Formula & System & Method & Remark & Result \\
\hline
amorphous SiO2 with an areal OH density of 4.1 groups/nm² & reaction O-SiHMe2* + H2O → O-SiMe2(OH)* + H2 (co-reactant's ligand exchange; following O-H* + SiH2Me2 → O-SiHMe2* + H2; the grafted Si is bonded to one O of the surface), cell cross-section 1.45 nm² parallel to the surface & r2SCAN+rVV10 & one patch of a glass that a learned potential made & length of the newly formed Si-O bond in the product 1.65 Å; length of the newly formed H-O bond in the product 0.98 Å \\
Si(111) with every top Si atom bearing a single H & etch step (*Si)Ge(OH)3 → *Si(OH) + Ge(OH)2(g) (Ge(OH)2 leaving), simulation cell with a 1.15 nm² cross-section parallel to the surface & r2SCAN+rVV10 & - & new Si–O bond length in the product 1.66 Å \\